non-crystalline InGaZnO4 formed by cooling at 270 kelvin per picosecond, O atom (bonded to 2 Ga and 1 Zn; 3.03 Å from the defect) at interstitial H (charge -1; as a hydroxyl; nearest metals Zn at 2.3 Å, Zn at 2.4 Å, In at 3.0 Å, Ga at 3.0 Å and In at 3.0 Å) | r²SCAN (remark: not checked against measurements; a learned potential made the glass; metals trap two of the electrons, and in HSE06 such forms are almost never as stable as charge +1; without the cell's charged background, about 0.2 eV higher per unit of positive charge; with the core hole its sign may differ) | initial-state chemical shift of the O 1s binding energy from its mean in the defect-free film 0.15 eV | ΔE_B(O 1s, initial state) with respect to the same site in the defect-free cell 0.13 eV
a-In-Ga-O (cation ratio In:Ga = 1:5), O atom (bonded to 3 Ga; 2.60 Å from the defect) at an O vacancy with two H 4.2 and 7.2 Å away (charge +2; as one H on metal and a hydroxyl; the missing O was bonded to 3 Ga; the metals nearest to the vacant site are Ga at 1.9 Å, Ga at 2.2 Å, Ga at 2.3 Å, Ga at 3.0 Å and Ga at 3.0 Å) | r²SCAN (remark: not checked against measurements; a learned potential made the glass; without the cell's charged background, about 0.2 eV higher per unit of positive charge; with the core hole its sign may differ) | initial-state chemical shift of the O 1s binding energy from its mean in the defect-free film 0.64 eV | ΔE_B(O 1s, initial state) with respect to the same site in the defect-free cell -0.09 eV
a-In-Ga-O (cation ratio In:Ga = 1:1), O atom (bonded to 4 In; 3.97 Å from the defect) at interstitial H (charge -1; as H on metal; nearest metals In at 1.8 Å, Ga at 2.9 Å, Ga at 3.0 Å, Ga at 3.2 Å and Ga at 3.3 Å) | r²SCAN (remark: not checked against measurements; a learned potential made the glass; usually not the lowest form at this charge; without the cell's charged background, about 0.2 eV higher per unit of positive charge; with the core hole its sign may differ) | initial-state chemical shift of the O 1s binding energy from its mean in the defect-free film 0.14 eV | ΔE_B(O 1s, initial state) with respect to the same site in the defect-free cell 0.01 eV
amorphous In-Ga-Zn-O (In:Ga:Zn = 2:1:3), O atom (bonded to 2 In, 1 Ga and 1 Zn; 2.66 Å from the defect) at an O vacancy holding two H (charge 0; as two H on metals; the missing O was bonded to 2 In and 2 Zn; nearest metals In at 2.2 Å, In at 2.2 Å, Zn at 2.4 Å, Zn at 3.1 Å and Zn at 3.1 Å) | r²SCAN (remark: not checked against measurements; a learned potential made the glass; with the core hole its sign may differ) | initial-state chemical shift of the O 1s binding energy from its mean in the defect-free film 0.02 eV | ΔE_B(O 1s, initial state) with respect to the same site in the defect-free cell -0.06 eV
amorphous In-Ga-Zn oxide (In:Ga:Zn = 10:1:1), O atom (of a hydroxyl; neighbours In at 2.15 Å (which has 5 O), In at 2.16 Å (5 O), In at 2.33 Å (6 O); H at 0.968 Å; 0.97 Å from the defect) at interstitial H (charge +1; as a hydroxyl; nearest metals In at 2.7 Å, In at 2.7 Å, In at 2.9 Å, Zn at 3.1 Å and In at 3.1 Å) | r²SCAN (remark: not checked against measurements; a learned potential made the glass; without the cell's charged background, about 0.2 eV higher per unit of positive charge; with the core hole its sign may differ) | initial-state chemical shift of the O 1s binding energy from its mean in the defect-free film 1.05 eV | ΔE_B(O 1s, initial state) with respect to the same site in the defect-free cell 1.67 eV
a-Ga-Zn-O (cation ratio Ga:Zn = 1:5), O atom (bonded to 1 Ga and 3 Zn; 3.73 Å from the defect) at an O vacancy with one H 2.6 Å away (charge -1; as H on metal; the missing O was bonded to 1 Ga and 2 Zn; the metals nearest to the vacant site are Zn at 1.4 Å, Zn at 1.5 Å, Zn at 1.8 Å, Ga at 2.5 Å and Zn at 2.9 Å) | r²SCAN (remark: not checked against measurements; a learned potential made the glass; it may ionize in a larger cell; metals trap two of the electrons, and in HSE06 such forms are almost never as stable as charge +1; without the cell's charged background, about 0.2 eV higher per unit of positive charge; with the core hole its sign may differ) | initial-state chemical shift of the O 1s binding energy from its mean in the defect-free film 0.34 eV | ΔE_B(O 1s, initial state) with respect to the same site in the defect-free cell -0.07 eV
amorphous In-Ga-Zn-O (In:Ga:Zn = 1:3:2), O atom (bonded to 2 In and 1 Ga; 3.34 Å from the defect) at an O vacancy (charge 0; the missing O was bonded to 3 Ga; nearest metals Ga at 1.6 Å, Ga at 2.5 Å, Zn at 2.6 Å, Ga at 2.6 Å and Ga at 3.3 Å) | r²SCAN (remark: not checked against measurements; a learned potential made the glass; with the core hole its sign may differ) | initial-state chemical shift of the O 1s binding energy from its mean in the defect-free film -0.45 eV | ΔE_B(O 1s, initial state) with respect to the same site in the defect-free cell 0.10 eV
amorphous In-Ga-Zn oxide (In:Ga:Zn = 2:3:1), O atom (bonded to 1 In, 1 Ga and 1 Zn; 3.51 Å from the defect) at interstitial H (charge +1; as a hydroxyl; nearest metals Ga at 2.4 Å, Ga at 2.6 Å, In at 2.7 Å, Ga at 2.8 Å and Ga at 3.0 Å) | r²SCAN (remark: not checked against measurements; a learned potential made the glass; without the cell's charged background, about 0.2 eV higher per unit of positive charge; with the core hole its sign may differ) | initial-state chemical shift of the O 1s binding energy from its mean in the defect-free film 0.08 eV | ΔE_B(O 1s, initial state) with respect to the same site in the defect-free cell -0.09 eV
amorphous In-Zn oxide (In:Zn = 1:1), O atom (bonded to 2 In and 2 Zn; 3.34 Å from the defect) at interstitial H (charge -1; as H on metal; nearest metals In at 1.8 Å, In at 1.9 Å, Zn at 2.9 Å, Zn at 3.0 Å and Zn at 3.2 Å) | r²SCAN (remark: not checked against measurements; a learned potential made the glass; usually not the lowest form at this charge; without the cell's charged background, about 0.2 eV higher per unit of positive charge; with the core hole its sign may differ) | initial-state chemical shift of the O 1s binding energy from its mean in the defect-free film -0.46 eV | ΔE_B(O 1s, initial state) with respect to the same site in the defect-free cell -0.09 eV
a-In-Ga-O (cation ratio In:Ga = 1:2), O atom (bonded to 1 In and 3 Ga; to 3 Ga without the defect; 3.61 Å from the defect) at an O vacancy holding two H (charge +2; as one H on metal and a hydroxyl; the missing O was bonded to 2 In and 1 Ga; nearest metals Ga at 1.9 Å, In at 2.3 Å, In at 2.4 Å, In at 3.4 Å and Ga at 3.5 Å) | r²SCAN (remark: not checked against measurements; a learned potential made the glass; includes a lasting rearrangement of the glass; without the cell's charged background, about 0.2 eV higher per unit of positive charge; with the core hole its sign may differ) | initial-state chemical shift of the O 1s binding energy from its mean in the defect-free film 0.19 eV | ΔE_B(O 1s, initial state) with respect to the same site in the defect-free cell 0.18 eV
amorphous Ga2O3, O atom (bonded to 3 Ga; 3.04 Å from the defect) at interstitial H (charge +1; as a hydroxyl; nearest metals Ga at 2.3 Å, Ga at 2.4 Å, Ga at 2.7 Å, Ga at 2.7 Å and Ga at 3.0 Å) | r²SCAN (remark: not checked against measurements; a learned potential made the glass; without the cell's charged background, about 0.2 eV higher per unit of positive charge; with the core hole its sign may differ) | initial-state chemical shift of the O 1s binding energy from its mean in the defect-free film 0.05 eV | ΔE_B(O 1s, initial state) with respect to the same site in the defect-free cell 0.16 eV
amorphous In-Ga-Zn-O (In:Ga:Zn = 1:4:1), O atom (bonded to 1 In, 2 Ga and 1 Zn; 3.61 Å from the defect) at an O vacancy (charge 0; the missing O was bonded to 2 Ga and 1 Zn; nearest metals Ga at 1.5 Å, Ga at 1.6 Å, Zn at 2.7 Å, Ga at 3.0 Å and Ga at 3.5 Å) | r²SCAN (remark: not checked against measurements; a learned potential made the glass; with the core hole its sign may differ) | initial-state chemical shift of the O 1s binding energy from its mean in the defect-free film 0.58 eV | ΔE_B(O 1s, initial state) with respect to the same site in the defect-free cell 0.49 eV
a-In-Zn-O (cation ratio In:Zn = 1:3), O atom (bonded to 2 In and 2 Zn; to 2 In and 1 Zn without the defect; 2.69 Å from the defect) at an O vacancy holding two H (charge +2; as one H on metal and a hydroxyl; the missing O was bonded to 3 In and 1 Zn; nearest metals Zn at 1.7 Å, In at 2.0 Å, In at 2.6 Å, In at 3.0 Å and In at 3.6 Å) | r²SCAN (remark: not checked against measurements; a learned potential made the glass; without the cell's charged background, about 0.2 eV higher per unit of positive charge; with the core hole its sign may differ) | initial-state chemical shift of the O 1s binding energy from its mean in the defect-free film -0.14 eV | ΔE_B(O 1s, initial state) with respect to the same site in the defect-free cell 0.31 eV
amorphous In-Ga-Zn-O (In:Ga:Zn = 5:1:6), O atom (bonded to 1 In and 3 Zn; 3.33 Å from the defect) at interstitial H (charge -1; as a hydroxyl; nearest metals Zn at 2.5 Å, Zn at 2.6 Å, Ga at 2.6 Å, Zn at 2.7 Å and Zn at 3.0 Å) | r²SCAN (remark: not checked against measurements; a learned potential made the glass; it may ionize in a larger cell; metals trap two of the electrons, and in HSE06 such forms are almost never as stable as charge +1; includes a lasting rearrangement of the glass; without the cell's charged background, about 0.2 eV higher per unit of positive charge; with the core hole its sign may differ) | initial-state chemical shift of the O 1s binding energy from its mean in the defect-free film 0.21 eV | ΔE_B(O 1s, initial state) with respect to the same site in the defect-free cell -0.33 eV
amorphous In-Ga-Zn-O (In:Ga:Zn = 1:2:1), O atom (of a hydroxyl; neighbours Ga at 1.90 Å (which has 4 O), Ga at 1.95 Å (5 O); H at 0.967 Å; 0.97 Å from the defect) at interstitial H (charge +1; as a hydroxyl; nearest metals Ga at 2.4 Å, Ga at 2.5 Å, Zn at 2.9 Å, In at 3.1 Å and Ga at 3.2 Å) | r²SCAN (remark: not checked against measurements; a learned potential made the glass; without the cell's charged background, about 0.2 eV higher per unit of positive charge; with the core hole its sign may differ) | initial-state chemical shift of the O 1s binding energy from its mean in the defect-free film 1.29 eV | ΔE_B(O 1s, initial state) with respect to the same site in the defect-free cell 1.42 eV
a-In-Ga-O (cation ratio In:Ga = 2:1), O atom (neighbours Ga at 1.84 Å (which has 4 O), In at 2.08 Å (5 O), In at 2.19 Å (5 O); 2.13 Å from the defect) at an O vacancy (charge +2; the missing O was bonded to 2 In and 1 Ga; nearest metals Ga at 2.0 Å, In at 2.3 Å, In at 2.6 Å, Ga at 2.9 Å and Ga at 3.7 Å) | r²SCAN (remark: not checked against measurements; a learned potential made the glass; without the cell's charged background, about 0.2 eV higher per unit of positive charge; with the core hole its sign may differ) | initial-state chemical shift of the O 1s binding energy from its mean in the defect-free film 0.33 eV | ΔE_B(O 1s, initial state) with respect to the same site in the defect-free cell 0.83 eV
amorphous In-Ga-Zn-O (In:Ga:Zn = 3:1:1), O atom (bonded to 2 In and 2 Zn; to 1 In and 2 Zn without the defect; 3.33 Å from the defect) at an O vacancy holding one H (charge -1; as H on metal; the missing O was bonded to 2 In and 2 Zn; nearest metals Zn at 1.7 Å, In at 1.9 Å, Zn at 2.2 Å, In at 2.4 Å and Zn at 3.3 Å) | r²SCAN (remark: not checked against measurements; a learned potential made the glass; it may ionize in a larger cell; metals trap two of the electrons, and in HSE06 such forms are almost never as stable as charge +1; without the cell's charged background, about 0.2 eV higher per unit of positive charge; with the core hole its sign may differ) | initial-state chemical shift of the O 1s binding energy from its mean in the defect-free film -0.26 eV | ΔE_B(O 1s, initial state) with respect to the same site in the defect-free cell -0.08 eV
a-In-Zn-O (cation ratio In:Zn = 5:1), interstitial H (charge +1) | r²SCAN (remark: not checked against measurements; a learned potential made the glass; without the cell's charged background, about 0.2 eV higher per unit of positive charge; with the core hole its sign may differ; some sites include a lasting rearrangement of the glass) | initial-state O 1s binding energy shift (averaged over non-hydroxyl O within 4 Å of the defect, relative to the same atoms in the defect-free structure, mean of 28 sites) 0.07 eV | initial-state O 1s core-electron binding energy shift (ΔCEBE) from the same atoms in the defect-free host, averaged over non-hydroxyl O within 4 Å of the defect, minimum of 28 sites sampled -0.08 eV | highest of 28 per-site averages of the initial-state O 1s XPS binding energy shift for non-hydroxyl oxygen within 4 Å of the defect, with respect to the same atoms in its absence 0.17 eV
amorphous Ga-Zn oxide (Ga:Zn = 5:1), O atom (bonded to 2 Ga and 1 Zn; 3.68 Å from the defect) at interstitial H (charge +1; as a hydroxyl; nearest metals Ga at 2.3 Å, Zn at 2.4 Å, Zn at 2.8 Å, Ga at 3.0 Å and Ga at 3.3 Å) | r²SCAN (remark: not checked against measurements; a learned potential made the glass; without the cell's charged background, about 0.2 eV higher per unit of positive charge; with the core hole its sign may differ) | initial-state chemical shift of the O 1s binding energy from its mean in the defect-free film -0.40 eV | ΔE_B(O 1s, initial state) with respect to the same site in the defect-free cell 0.24 eV
amorphous In-Ga-Zn-O (In:Ga:Zn = 1:1:2), O atom (bonded to 1 Ga and 3 Zn; 2.75 Å from the defect) at an O vacancy (charge 0; the missing O was bonded to 2 Ga and 1 Zn; nearest metals Zn at 1.5 Å, Ga at 1.8 Å, Ga at 2.1 Å, Zn at 3.1 Å and Zn at 3.3 Å) | r²SCAN (remark: not checked against measurements; a learned potential made the glass; includes a lasting rearrangement of the glass; with the core hole its sign may differ) | initial-state chemical shift of the O 1s binding energy from its mean in the defect-free film 0.45 eV | ΔE_B(O 1s, initial state) with respect to the same site in the defect-free cell -0.12 eV
amorphous In-Ga-Zn oxide (In:Ga:Zn = 1:1:4), O atom (bonded to 3 Zn; 3.73 Å from the defect) at an O vacancy with one H 2.9 Å away (charge -1; as H on metal; the missing O was bonded to 4 Zn; the metals nearest to the vacant site are Zn at 1.1 Å, Zn at 1.6 Å, Zn at 2.2 Å, Zn at 3.2 Å and Zn at 3.3 Å) | r²SCAN (remark: not checked against measurements; a learned potential made the glass; metals trap two of the electrons, and in HSE06 such forms are almost never as stable as charge +1; includes a lasting rearrangement of the glass; without the cell's charged background, about 0.2 eV higher per unit of positive charge; with the core hole its sign may differ) | initial-state chemical shift of the O 1s binding energy from its mean in the defect-free film -0.25 eV | ΔE_B(O 1s, initial state) with respect to the same site in the defect-free cell 0.02 eV
amorphous In-Ga-Zn-O (In:Ga:Zn = 3:2:1), O atom (bonded to 2 In and 1 Ga; 3.75 Å from the defect) at an O vacancy (charge +2; the missing O was bonded to 3 In; nearest metals In at 2.0 Å, In at 2.3 Å, In at 2.4 Å, Ga at 3.1 Å and Ga at 3.4 Å) | r²SCAN (remark: not checked against measurements; a learned potential made the glass; without the cell's charged background, about 0.2 eV higher per unit of positive charge; with the core hole its sign may differ) | initial-state chemical shift of the O 1s binding energy from its mean in the defect-free film -0.34 eV | ΔE_B(O 1s, initial state) with respect to the same site in the defect-free cell -0.03 eV
amorphous In-Ga-Zn-O (In:Ga:Zn = 5:1:3), O atom (bonded to 3 In and 1 Zn; 2.56 Å from the defect) at an O vacancy with one H 2.5 Å away (charge -1; as H on metal; the missing O was bonded to 2 In, 1 Ga and 1 Zn; the metals nearest to the vacant site are In at 1.8 Å, In at 1.9 Å, In at 2.7 Å, In at 3.3 Å and Ga at 3.6 Å) | r²SCAN (remark: not checked against measurements; a learned potential made the glass; it may ionize in a larger cell; metals trap two of the electrons, and in HSE06 such forms are almost never as stable as charge +1; without the cell's charged background, about 0.2 eV higher per unit of positive charge; with the core hole its sign may differ) | initial-state chemical shift of the O 1s binding energy from its mean in the defect-free film 0.00 eV | ΔE_B(O 1s, initial state) with respect to the same site in the defect-free cell -0.08 eV
a-Ga-Zn-O (cation ratio Ga:Zn = 2:1), O atom (bonded to 1 Ga and 2 Zn; 2.75 Å from the defect) at interstitial H (charge -1; as H on metal; nearest metals Ga at 1.6 Å, Ga at 2.7 Å, Zn at 3.0 Å, Zn at 3.0 Å and Ga at 3.1 Å) | r²SCAN (remark: not checked against measurements; a learned potential made the glass; usually not the lowest form at this charge; without the cell's charged background, about 0.2 eV higher per unit of positive charge; with the core hole its sign may differ) | initial-state chemical shift of the O 1s binding energy from its mean in the defect-free film -0.32 eV | ΔE_B(O 1s, initial state) with respect to the same site in the defect-free cell -0.15 eV